| Crystal | Symmetry | Case | Theory | Remark | Result |
|---|---|---|---|---|---|
| ordered Hf1.5Zr0.5N | Amm2, no. 38 | at 20 GPa | r2SCAN | - | atomic volume 14.2 Å^3/atom |
| CsGeClI2 | Pmmm | - | PBE | - | hole eff. mass (directional harmonic avg.) 0.405 mₑ; G_VRH 9.17 GPa; VRH-averaged elastic modulus E 23.54 GPa; Poisson's ratio (Hill) 0.284; longitudinal sound velocity vl (polycrystalline) 2.703 km/s |
| PZT 50/50 | I4mm, no. 107 | -2.4% (001) biaxial strain | PET-MAD-S 1.6 (machine-learned potential) | - | energy difference ΔE with respect to the unstrained lattice 8.411 meV/atom; average of the two in-plane principal stresses (tension taken as positive) -3.270 GPa |
| intermetallic W2RhCo5 | Amm2, no. 38 | +3% (100) biaxial strain, out-of-plane dimension fixed | PBEsol | - | computed band gap Eg 0.00 eV |
| trirutile zinc tantalate | - | -0.8% uniaxial deformation along [110] | PET-OMat-S (machine-learned potential) | - | energy difference ΔE with respect to the unstrained lattice 0.707 meV/atom; uniaxial stress σ (positive in tension) -2.411 GPa |
| TiCrN2 (titanium chromium nitride) | P4/mmm, no. 123 | -2.4% (110) biaxial strain | LDA | - | atomic volume 8.4 Å^3/atom |
| Sc5AlN6 (scandium aluminum nitride) | R3, no. 146 | fixed Ga5AlN6 cell | TPSS | doubtful | hole eff. mass (directional harmonic avg.) 2.346 mₑ |
| NbWGe2Si2 | P4mm, no. 99 | - | PET-MAD-S 1.6 (machine-learned potential) | without LO-TO splitting | highest phonon wavenumber at q = 0 (without LO–TO splitting) 347 cm-1 |
| CdZnGa4O8 (cadmium zinc gallium oxide) | F-43m, no. 216 | - | PBE | doubtful | hole eff. mass (directional harmonic avg.) 1.950 mₑ |
| GaCuSSe | Cc, no. 9 | +2.4% (100) biaxial strain | RPBE | - | atomic volume 23.1 Å^3/atom |
| ordered GaP0.5Sb0.5 | P3m1, no. 156 | fixed Al2PSb cell | PBEsol | - | electronic density of states near the Fermi level (within about 0.2 eV) 0.057 states/eV per atom |
| CaV2As2O10 | Fdd2 | - | PBE+U | - | maximum atom-resolved spin moment 1.090 μ_B |
| Zr2CN | R-3m, no. 166 | +1.5% (0001) biaxial strain | SevenNet-0 (machine-learned potential) | - | energy difference ΔE with respect to the unstrained lattice 6.952 meV/atom; average of the two in-plane principal stresses (tension taken as positive) 5.738 GPa |
| LiLaCdP2 | Pmmm | at 5 GPa | PBEsol | doubtful | electronic density of states near the Fermi level (within about 0.2 eV) 0.208 states/eV per atom |
| SnGe6Pb | P3m1, no. 156 | - | LDA | doubtful: it includes the strain energy of another functional's geometry | E_f 0.15 eV atom⁻¹ |
| titanium oxyfluoride | P4/mmm, no. 123 | at 3 GPa | WC | - | computed minimum direct band gap 2.178 eV |
| BiSb3S3Te3 | - | isolated sheet, under an in-plane biaxial strain of +3% | HSE06 | doubtful | ionisation energy 5.47 eV |
| K2Te | Fm-3m | -1% biaxial strain in the (110) plane | PBE0@PBE | - | computed minimum direct band gap 3.599 eV |
| YAl3O6 (yttrium aluminum oxide) | R3, no. 146 | -3.6% uniaxial deformation along [0001] | LDA | - | lowest q = 0 optical phonon frequency ν_opt (minus sign if imaginary) 163.1 cm-1 |
| GeSi2O6 | C2 | - | PW91 | - | electron effective mass 0.54 mₑ |
| MgMnS2 | R3m | - | SevenNet-0 (machine-learned potential) | not the ground state; without LO-TO splitting | highest phonon wavenumber at q = 0 (without LO–TO splitting) 309 cm-1 |
| PbSrTi2O6 (lead strontium titanium oxide) | P4/mmm, no. 123 | at 20 GPa | PBE | doubtful | electron effective mass 0.59 mₑ |
| intermetallic TlGaBi2 | P-4m2, no. 115 | - | MACE-MPA-0 (machine-learned potential) | doubtful | atomic volume 29.8 Å^3/atom |
| NaY2ScS4 (sodium yttrium scandium sulfide) | C2/m, no. 12 | -3% uniaxial deformation along [010] | PBE | - | unit-cell edge length a 12.94 angstrom; cell length b 3.756 angstrom; c-axis length 6.801 angstrom; mass density 3.832 g/cm^3; mean NN distance 2.686 angstrom; shortest Na nearest-neighbour distance 2.759 angstrom |